DFT results

Mg₃ZnSTeSe₂ (space group Amm2, no. 38) / DFT (PBEsol) (remark: without LO-TO splitting) / ω_max(Γ): 320 cm-1
Pd₂Cu₃In₂ (space group C2/m, no. 12) / DFT (PBEsol) (remark: without LO-TO splitting) / ω_max(Γ): 204 cm-1